| formula | space group | system | theory | result |
|---|---|---|---|---|
| trigonal Na2ZrAs2 | P-3m1 | - | PBEsol+SOC | average volume per atom 22.7 Å^3/atom |
| orthorhombic CsMgAgS2 | Cmme | - | HISS+SOC | electron effective mass 0.46 m_0 |
| CaRu2P2 | I4/mmm | on the lattice of YbRu2P2 | PBEsol | density of states within about 0.2 eV of the Fermi energy 0.289 states/eV per atom |
| Ta3NbW2 | P4/mmm | - | r2SCAN | formation energy from the elements -0.06 eV atom⁻¹ |
| tetragonal In4SbPBi2 | I-4 | - | HSE06 | formation energy from the elements -0.15 eV atom⁻¹ |
| tetragonal MgZrRuCu | P4mm | - | LDA | average volume per atom 15.7 Å^3/atom |
| trigonal BaSi2 | - | - | PBEsol | density of states within about 0.2 eV of the Fermi energy 0.380 states/eV per atom; mean Fermi velocity ⟨v_F⟩ 5.868 10⁵ m/s |
| orthorhombic V4AuGa | Cmmm | - | AM05 | density of states within about 0.2 eV of the Fermi energy 1.193 states/eV per atom |